DFT results

* Fe_2 on α-cristobalite SiO<sub>2</sub>(101) with 4.9 F/nm², energetically preferred flat adsorption geometry: r2SCAN+rVV10 (remark: the flat form isn't level) minimum Fe–Fe distance within the cluster 2.17 Å, d<sub>min</sub> to surface F 2.08 Å, overall charge state of the cluster from Bader charge analysis 0.79 e, net spin magnetization of the cluster by Hirshfeld partitioning 6.0 μB, binding energy of the cluster to the surface, relative to the free cluster in the same frozen geometry (positive if bound) 0.85 eV
* clean monoclinic HfO<sub>2</sub>(001) surface, surface Hf atom (bonded to 4 O, and to F of the adsorbate; 0.6 Å below the adsorbate-free surface's top heavy atom) beside reacted MoF6 (split into F4Mo (on Hf and O) and 2 × F (on Hf)), surface coverage 0.95 nm⁻²: PBEsol ΔSCF on r2SCAN+rVV10 geometries (remark: its lab check passed, but had no case like this; the surface is metastable, as it has a lower form; its calibration, in a metal, may not carry over; other products may be lower; less sure for a transition metal in a compound) Hf 4f7/2 BE (vs. E<sub>vac</sub> of the adsorbate-free surface, one-point calibration to experiment) 21.87 eV